First-principles data

Formula, Symmetry, System, Method, Remark, Result
quartz (SiO2), P3_221, "Cd_Si, charge +1, spin 3/2, about C1 symmetry, nucleus: O with 1 Si at 1.67 Å, with the most spin", HSE06, "a lower, rearranged state exists", a_iso(¹⁷O) -23.1 MHz; ¹⁷O anisotropic HFCC A_aniso (A∥ = A_iso + 2A_aniso) -43.0 MHz; ¹⁷O quadrupole coupling constant -14.5 MHz; electric field gradient asymmetry parameter 0.54; N↑ − N↓ in the atom's Voronoi cell 0.944 electrons; s-orbital spin population in the atom's PAW sphere 0.015 electrons
4H-SiC (P63mc) with Zn on 1.56% of the Si sites (7.6×10²⁰ cm⁻³), -, "periodic array of neutral dopants, site beside 4 C (hexagonal), at the undoped r2SCAN lattice, site symmetry 3m, no spin-orbit coupling", HSE06 on r2SCAN geometries, "not checked against measurements; another form is close in energy, and other methods may prefer it; the valence band edge is ill-defined", "ΔE on doping, lowest split VBM level (minority spin) -0.104 eV; minority-spin spectral weight of the lowest level of the split valence band edge 78 %; shift due to doping of the second-lowest minority-spin level arising from the splitting of the valence band maximum (VBM) 0.855 eV; host VBM character of the second-lowest VBM-derived minority-spin level 19 %"
excess Ir atom in non-crystalline Ta2O5, -, "charge state q = +3, arithmetic mean over cells", HSE06 on r2SCAN geometries, "not checked against measurements; a learned potential made the glass; may be too low, as a lower state was found", "migration energy barrier to a distance of 10 Å, referenced to the lowest site 2.84 eV"
Si monovacancy near the interface between Si3N4 and Si(111), -, "at a depth of 7.0 Å in the Si from interface 1, site bound to 4 Si, Fermi energy at the Si valence band edge, Si as reference state", r²SCAN, one site in one model; not checked against measurements, "formation energy, charge state +2 4.35 eV; formation energy, charge state +1 4.01 eV; formation energy, charge state 0 3.81 eV; formation energy, charge state -1 4.38 eV"
MgZnO2 (Pmc2₁) containing 6.6×10²⁰ cm⁻³ Zr dopants on Mg sites (Zr occupancy of 3.12% of the Mg sites), -, "ordered alloy, periodically repeated neutral dopants, lattice constants fixed at the undoped r2SCAN values", r²SCAN, not checked against measurements, "mean lattice strain Δa/a on cell relaxation 0.375 %; relative change in the a lattice constant if the cell were allowed to relax 0.500 %; strain along the b lattice vector with the cell unconstrained 0.396 %; fractional change in the c lattice constant if the supercell were relaxed 0.229 %; ratio of linear lattice strain to dopant concentration, ε/N 5.66 Å3; computed ΔE_g from dopant-induced strain only -0.031 eV"
NbN, Fm-3m, "strained along the (111) plane normal, no lateral cell relaxation", PBEsol, "in r2SCAN the structure is unstable, or nearly so, even before it's strained", "σ_true (tension, ε = 36%) 77.6 GPa; σ_true (tension, ε = 39%) 80.3 GPa; σ_true (tension, ε = 42%) 82.4 GPa; σ_true (tension, ε = 45%) 84.0 GPa; σ_true (tension, ε = 48%) 85.0 GPa; σ_true (tension, ε = 51%) 85.6 GPa"
Cu substituting for Co at the coincidence interface of Si-terminated CoSi2(111) with bcc Ta(110), -, "one solute atom per 1.22 nm², matched at 5:8 surface cells, rotated by 24.7°, Ta strained by 0.5% and -1.5%", RPBE, "not checked against measurements; an idealized interface, with no sites tried inside the Ta", "minimum segregation energy over all sites, relative to a substitutional site in bulk CoSi2 (negative if bound) -0.05 eV"
(2×1) O/W(110) surface (1/2 ML O in 3-fold hollows) with an additional 10.6 adsorbed Cl per nm², -, cell area 1.13 nm², r2SCAN+rVV10, "a rebuilt layer, which a real surface needn't reach", "mean Bader charge on the unmodified surface, lifted W bonded to 5 added Cl 0.38 e; mean net Bader charge after modification, lifted surface W atoms bonded to 5 added Cl atoms 2.63 e; average pre-modification W–O bond distance over the unbroken backbonds of lifted surface W coordinated to 5 added Cl 2.038 angstrom; average post-modification W–O bond distance over the unbroken backbonds of lifted surface W coordinated to 5 added Cl 1.839 angstrom"